First-principles data

Calculations on TiZnLiF7 (R3) with r²SCAN yield an atomic volume of 17.7 Å³ per atom.

Calculations on AgC2Sb (P-1) with r2SCAN+rVV10 yield an atomic volume of 16.8 Å³ per atom.

With r²SCAN, we obtain for Cu4BaN2 (P-1) an atomic volume of 14.8 Å³ per atom.

With r²SCAN, we obtain for BeRbSb (P-6m2) an atomic volume of 29.8 Å³ per atom.